DFT results

- SnSi2O6 (space group C2), -1.6% biaxial strain in the (001) plane: vdW-DF-cx hole conductivity effective mass (directional harmonic mean) 2.946 m_0, strain energy per atom 1.760 meV per atom, ⟨σ_∥⟩ (tension positive) -1.199 GPa
- hcp Cu (space group P63/mmc), -1.2% biaxial strain in the (11-20) plane: GFN1-xTB (tight binding) (remark: without LO-TO splitting) highest-frequency Γ mode without LO–TO splitting 159 cm⁻¹
- ordered Ge₂.₅Si₀.₅N₄ (space group I-4): optB88-vdW CBM effective mass 0.26 m_0
- Fe3AlH (space group Pm-3m): GGA-PBEsol mean atomic volume 9.6 Å³/atom
- barium iron cobalt arsenide BaFeCoAs₂ (space group I-4m2), +2.4% biaxial strain in the (100) plane: GGA-PBE theoretical bandgap 0.00 eV
- cubic calcium titanium trioxide (space group Pm-3m): GGA-PBEsol theoretical density 3.960 g/cm^3, average nearest-neighbour interatomic distance 2.084 angstrom, length of lattice vector a 3.849 angstrom, ⟨d⟩ from the Ca site to its 12 NNs 2.721 angstrom; vs measured: a = 3.81 Å (E2_1 (perovskite type), listed as cubic, diffraction); CaTiO3 (perovskite, orthorhombic, Pnma): density = 4.01 g/cm³
- wurtzite indium mononitride (space group P6₃mc), +1.5% biaxial strain in the (10-10) plane: GGA-PBE strain energy per atom 4.348 meV per atom, ⟨σ_∥⟩ (tension positive) 3.075 GPa
- ordered Ta₀.₂Nb₀.₈N (space group C2/m): rSCAN theoretical bandgap 0.00 eV
- Ni₃Ag₃GaBi intermetallic (space group Pmm2), at 2.5 GPa: GGA-PBEsol mean atomic volume 15.6 Å³/atom
- paraelectric caesium dihydrogen phosphate: LAK CBM effective mass 0.47 m_0
- Ba2ZrTiO6 (space group P4/mmm), +1.2% uniaxial strain along [110]: GGA-PBE (remark: doubtful) CBM effective mass 0.73 m_0
- ordered In₀.₅Al₀.₅Sb (space group R3m): GGA-PBEsol enthalpy of formation -0.08 eV/atom